Task: estimate the DFT-r2SCAN result for Ir2ZnSi (P4/mmm).
Answer: partial DOS of Ir 5d states at EF per eV and Ir atom 0.44, partial DOS of Zn 3d states at EF per eV and Zn atom 0.014 and partial DOS of Si 3p states at EF per eV and Si atom 0.12

Q: What does r2SCAN+rVV10 give for AgSb4Se7 (P-3m1)?
A: The partial DOS of Ag 4d states at EF per eV and Ag atom is 0.26, the partial DOS of Sb 5s states at EF per eV and Sb atom is 0.14, the partial DOS of Sb 5p states at EF per eV and Sb atom is 0.039 and the partial DOS of Se 4p states at EF per eV and Se atom is 0.36.

Q: What does DFT-r2SCAN give for CMgMnSc2 (P4/mmm)?
A: The partial DOS of Sc 3d states at EF per eV and Sc atom is 0.87, the partial DOS of Mn 3d states at EF per eV and Mn atom is 0.54 and the partial DOS of C 2p states at EF per eV and C atom is 0.082.

Task: estimate the DFT-r2SCAN result for Mn5NbV4 (P4/mmm).
Answer: partial DOS of Nb 4d states at EF per eV and Nb atom 0.35, partial DOS of V 3d states at EF per eV and V atom 0.58 and partial DOS of Mn 3d states at EF per eV and Mn atom 0.28